We ran r²SCAN on r²SCAN+rVV10 geometries on a free-standing ZrO₂ slab (parent phase: monoclinic P21/c, orientation: (001), cation layers: 6) (2×1 cell, bare, doped with 1 Al for Zr and 1 F for O per 54 Å² cell, dopants in the second cation layer) (remark: the same calculation in r2SCAN+rVV10 missed its lab check) and found that its solute segregation energy E_segr from the film's mid-thickness (negative for favourable segregation) is -0.609 eV per Al.

When a free-standing (110) film of 6 cation layers cut from rutile (P42/mnm) TiO2 (2×1 cell, bare, doped with 1 Al for Ti and 1 interstitial H per 38 Å² cell, dopants in the outermost cation layer) is calculated with PBEsol on r²SCAN+rVV10 geometries (remark: the same calculation in r2SCAN+rVV10 missed its lab check), the solute segregation energy E_segr from the film's mid-thickness (negative for favourable segregation) is -0.103 eV per Al.